| formula | symmetry | case | method | remark | highest phonon wavenumber at q = 0 (without LO–TO splitting) [1/cm] |
|---|---|---|---|---|---|
| rhombohedral Br6CoPt | R-3 | - | r2SCAN | without LO-TO splitting | 215 |
| orthorhombic InN2Sc | Amm2 | - | r2SCAN | without LO-TO splitting | 577 |
| tetragonal CoScSi | P4/nmm | - | PET-OMat-S (machine-learned potential) | without LO-TO splitting | 381 |
| orthorhombic BaIn2N2Sr | Imma | - | PET-OMAD-S (machine-learned potential) | without LO-TO splitting | 575 |
| cubic Cu4MgSc | F-43m | +2% uniaxial strain along [111], other dimensions held | HSE06 | without LO-TO splitting | 272 |
| CaCu3Si | I4mm | - | PET-OMat-S (machine-learned potential) | without LO-TO splitting | 328 |
| TaN | P-62m | - | PET-OMat-S (machine-learned potential) | without LO-TO splitting | 661 |
| trigonal AsF6NiRb | P3 | on the lattice of RbNiSbF6 | HSE06 | without LO-TO splitting | 537 |